DFT results

CrPdAs [P-62m]
functional: r2SCAN
net spin moment: 1.05 Bohr magnetons per atom

CoSnO3 [R-3]
functional: PBEsol
net spin moment: 0.60 Bohr magnetons per atom

Cs2SrMnBr6 [P-3m1], (10-10) surface, 13.3 Å film
functional: WC
net spin moment: 0.50 Bohr magnetons per atom

MnCoPtGa [F-43m]
functional: r2SCAN
net spin moment: 1.27 Bohr magnetons per atom

CrFeCoGa [F-43m], (110) face, film thickness 4.0 Å
functional: PBEsol
net spin moment: 0.04 Bohr magnetons per atom

Mn2GeO4 (manganese orthogermanate), (010)-oriented slab, approximately 14 Å thick, with Zn on the outermost Mn sites
functional: PBEsol
net spin moment: 0.95 Bohr magnetons per atom

Co4Pt5Cu [P4/mmm], (110) face, film thickness 7.6 Å
functional: PBEsol
net spin moment: 0.96 Bohr magnetons per atom

MnCoO4 [Imma]
functional: r2SCAN
net spin moment: 0.67 Bohr magnetons per atom

MnPt2Pd6 [C2/m]
functional: r2SCAN
remark: not the ground state
net spin moment: 0.69 Bohr magnetons per atom

BaSr3V2O8 [Amm2]
functional: PBEsol
net spin moment: 0.11 Bohr magnetons per atom

TiCo5Al4 [P4/mmm]
functional: PBEsol
net spin moment: 0.03 Bohr magnetons per atom

PdNi3 [R-3m], (11-20) face, film thickness 3.9 Å
functional: PBEsol
net spin moment: 0.66 Bohr magnetons per atom